Ti3Ir2NiInAl2 [Amm2], neutral Al-on-Ir antisite, 27-atom cell, from the pure elements; r2SCAN; formation enthalpy: 1.7 eV
ordered In$_{0.8}$Ga$_{0.2}$As [Cm, No. 8], neutral antisite In on the As sublattice (In$_{\mathrm{As}}$) (site 3 of 5), 30-site supercell, all Δμ = 0 relative to the elemental phases; r2SCAN (remark: doubtful); formation enthalpy: 2.4 eV
Al$_4$Pt$_2$TaTi [Pmm2, No. 25], neutral missing Al atom (v$_{\mathrm{Al}}$) (site 2 of 4), 32-site supercell, all Δμ = 0 relative to the elemental phases; HSE06 (remark: doubtful: it includes the strain energy of another functional's geometry); formation enthalpy: 2.4 eV
SrGeP2O8 [C2/c], neutral P vacancy, 48-atom cell, from the pure elements; PBEsol; formation enthalpy: 11.8 eV
InHfSe$_2$ [R3m, No. 160], neutral missing Hf atom (v$_{\mathrm{Hf}}$), 28-site supercell, all Δμ = 0 relative to the elemental phases; PET-OMAD-S (machine-learned potential); formation enthalpy: 2.5 eV
Pt7Al [Fm-3m], neutral Al vacancy, 32-atom cell, Al-rich; PBEsol (remark: doubtful); formation enthalpy: 3.0 eV
CuK$_4$RbO$_2$Se [P4/mmm, No. 123], neutral missing Cu atom (v$_{\mathrm{Cu}}$), 36-site supercell, all Δμ = 0 relative to the elemental phases; PBEsol; formation enthalpy: 2.5 eV
ordered Cd$_{0.625}$Hg$_{0.375}$Se$_{0.75}$Te$_{0.25}$ [P1, No. 1], neutral missing Se atom (v$_{\mathrm{Se}}$) (site 3 of 6), 32-site supercell, all Δμ = 0 relative to the elemental phases; r2SCAN; formation enthalpy: 3.0 eV
BaHfS$_3$ (barium hafnium sulfide) [Cmcm, No. 63], neutral Hf self-interstitial (Hf$_{\mathrm{i}}$), 30-site supercell, all Δμ = 0 relative to the elemental phases; rSCAN (remark: doubtful: it includes the strain energy of another functional's geometry); formation enthalpy: 0.0 eV
ordered Ba$_2$AuAs$_{0.5}$P$_{0.5}$ [P2/m, No. 10], neutral missing As atom (v$_{\mathrm{As}}$), 32-site supercell, all Δμ = 0 relative to the elemental phases; SevenNet-l3i5 (machine-learned potential); formation enthalpy: 1.1 eV
FeMg$_2$O$_4$ [I4$_1$/amd, No. 141], neutral missing O atom (v$_{\mathrm{O}}$), 28-site supercell, all Δμ = 0 relative to the elemental phases; PBEsol; formation enthalpy: 2.2 eV
ordered AlP$_{0.25}$As$_{0.75}$ [R3m, No. 160], neutral missing Al atom (v$_{\mathrm{Al}}$) (site 1 of 4), 32-site supercell, all Δμ = 0 relative to the elemental phases; PBEsol (remark: doubtful); formation enthalpy: 4.6 eV
BiIn$_4$Ag$_{15}$ [P4/mmm, No. 123], neutral missing In atom (v$_{\mathrm{In}}$) (site 2 of 2), 40-site supercell, all Δμ = 0 relative to the elemental phases; mBEEF (remark: doubtful: it includes the strain energy of another functional's geometry); formation enthalpy: 0.7 eV
Cu$_2$Ge [P4/nmm, No. 129], neutral antisite Cu on the Ge sublattice (Cu$_{\mathrm{Ge}}$), 24-atom supercell, Cu-rich conditions; HSE06 (remark: doubtful: it includes the strain energy of another functional's geometry); formation enthalpy: 0.7 eV
AlSrSi$_2$ [P$\bar{3}$m1, No. 164], neutral H interstitial defect (H$_{\mathrm{i}}$), 32-site supercell, all Δμ = 0 relative to the elemental phases; HSE06 (remark: doubtful: it includes the strain energy of another functional's geometry); formation enthalpy: 0.1 eV
Ca2Zn6Si3 [P31m], neutral Ca-on-Zn antisite (7-fold site), 33-atom cell, from the pure elements; r2SCAN; formation enthalpy: 0.9 eV